| Compound | System | Method | Remark | Result |
|---|---|---|---|---|
| the gas-phase reaction CH3CH2SH + SiH(NH2)3 → H2 + Si(NH2)3(SCH2CH3) | second reactant: a molecular model of a hydride on nitride; surface modeled: silicon nitride | PBE0-D3(BJ)//ωB97X-D3(BJ) | not checked against measurements | reaction enthalpy ΔH_r (298 K) -57.4 kJ/mol |
| non-crystalline In–Ga–Zn oxide with [In]:[Ga]:[Zn] = 1:4:1 | In atom (bonded to 5 O at 2.04 to 2.39 Å), defect-free, quenched sample 1 | r2SCAN with semicore states | such values missed their lab check, which had only other elements; a learned potential made the glass | ¹¹⁵In quadrupolar coupling constant C_Q -242 MHz |